TiMoTe₄ (titanium molybdenum telluride) (P-3m1, No. 164), arsenic on the tellurium site (site 1 of 4), 1-in-24 replacement by r2SCAN+rVV10 => unit cell dimension a 3.651 Å, lattice constant c 27.97 Å, mean distance between the dopant and its 3 nearest neighbours 2.519 Å, ΔV_atom/V_atom 0.102 %
Ba2ScIrO6 (Fm-3m), S substituting for O, 1 in 18 by DFT (r2SCAN) => mean distance between the dopant and its 2 nearest neighbours 2.278 Å, ΔV_atom/V_atom 4.172 %
CsLi2Sb (Pmmn), (100) surface, 9.5 Å film by DFT (r2SCAN) => conduction band minimum below the vacuum level 1.93 eV
SrO₂ (strontium oxide) (Immm, No. 71), (100) surface plane, 6.3 Å thick by optB88-vdW (remark: doubtful: it includes the strain energy of another functional's geometry) => E_surf 1.02 J m⁻²
ordered MoSe₁.₅Te₀.₅ (P2/m, No. 10), 2D slab, 1L by rev-vdW-DF2 (remark: doubtful) => ionization potential (IP) 5.61 eV
HfCo₆Si₆ (hafnium cobalt silicide) (P6/mmm, No. 191) by DFT (r2SCAN) => unit cell dimension a 4.849 Å, lattice constant c 7.470 Å, theoretical density 7.650 g/cm³, ⟨dNN⟩ 2.350 Å, minimum atomic pair distance r_min 2.329 Å
CdInPS(11-20) surface (R3m, No. 160), 6.2 Å thick by DFT (r2SCAN) => ionization potential (IP) 5.77 eV
intermetallic MnCoGa(110) surface (I4mm, No. 107), 4.2 Å thick by DFT (PBEsol) => electronic DOS in a window of about ±0.2 eV centered on the Fermi energy 1.165 states/eV per atom, spin polarization around the Fermi energy -41.29 %, largest single-site spin moment (m_max) 3.166 μ_B
TaNb3AsP3 (C2), Se substituting for P (next to 4 Nb and 2 Ta), 8.33% Se by DFT (r2SCAN) => unit cell dimension a 4.769 Å, b-axis lattice constant 11.54 Å, lattice constant c 4.768 Å, mean distance between the dopant and its 6 nearest neighbours 2.629 Å, ΔV_atom/V_atom 0.649 %
intermetallic Ni₃Cu (C2/m, No. 12) by vdW-DF2 => electronic DOS in a window of about ±0.2 eV centered on the Fermi energy 1.299 states/eV per atom, average band velocity magnitude at EF 2.185 10⁵ m/s, spin polarization around the Fermi energy -67.60 %, largest single-site spin moment (m_max) 0.460 μ_B
intermetallic MnAu₂Ga(110) surface (Fm-3m, No. 225), 4.5 Å thick by DFT (r2SCAN) => electronic DOS in a window of about ±0.2 eV centered on the Fermi energy 0.333 states/eV per atom, largest single-site spin moment (m_max) 4.513 μ_B
Cs2Pt2NiSe4 (Fmmm), neutral Cu interstitial, 36-atom cell, from the pure elements by PET-OMat-S (machine-learned potential) => E_form 1.58 eV